Calculated properties

## amorphous InGaZnO4 with a low mass density of 5.53 g cm⁻³, Zn atom (with a share of the trapped electrons; neighbours O at 1.96, 2.06 and 2.12 Å; nearest metal Ga at 2.55 Å; 1.65 Å from the defect) at an O vacancy (charge 0; the missing O was bonded to 2 In, 1 Ga and 1 Zn; nearest metals Ga at 1.4 Å, Zn at 1.6 Å, In at 2.5 Å, In at 2.9 Å and Ga at 3.1 Å)
LAK ΔSCF on r²SCAN geometries results
remark: not checked against measurements; a learned potential made the glass
ΔBE(Zn 2p) relative to the Zn mean in the defect-free film: 0.02 eV